We ran r2SCAN on r2SCAN+rVV10 geometries on an unsupported (111) nanosheet comprising 5 cationic layers of orthorhombic Pca21-Hf₀.₅Zr₀.₅O₂ (polar axis c, Hf and Zr in alternate planes, with 1 × (Cl⁻ added on the positive face and H⁺ added on the negative face) per 45 Å² cell) (remark: not checked against measurements) and found that its surface energy (mean of both faces, relative to the crystal and free HCl at 0 K) is 0.96 J/m², its E_rel w.r.t. monoclinic P21/c bulk and HCl(g) at 0 K is 326.2 meV per cation, its energy of the uncleaved crystal above the bulk monoclinic phase (space group P21/c) is 54.6 meV per cation and its reaction energy relative to the bare film per pair of charges added to the surfaces, with uptake of HCl (negative if favorable) is -2.578 eV. We ran PBEsol on r2SCAN+rVV10 geometries on an unsupported (001) nanosheet comprising 5 cationic layers of antipolar Pbca-HfO₂ (indexed on a 10.0 × 5.2 × 5.0 Å cell, bare) (remark: not checked against measurements) and found that its surface energy (mean of both faces) is 1.77 J/m², its E − E(bulk monoclinic P21/c) is 618.5 meV per cation, its energy of the uncleaved crystal above the bulk monoclinic phase (space group P21/c) is 42.3 meV per cation and its abs. face-to-face vacuum-level offset is 0.00 eV. When an isolated slab with 5 metal-atom layers built from bulk P21/c ZrO₂ in the (111) orientation (with 1 × (O replaced by 2 F) on each face per 49 Å² cell) is calculated with one-shot HSE06 on r2SCAN+rVV10 orbitals and geometries (remark: not checked against measurements), the surface energy (mean of both faces, relative to the crystal and free HF and H2O at 0 K) is 0.54 J/m², the energy measured from bulk monoclinic (P21/c) and reservoirs of free HF and H₂O at 0 K is 166.7 meV per cation, the oxygen-to-fluorine substitution energy of the bare film per O replaced by 2 F (reactant HF, byproduct H₂O, negative if favorable) is -2.164 eV and the IP − IP_bare (each from the bulk valence band edge and averaged over both faces) is 0.72 eV.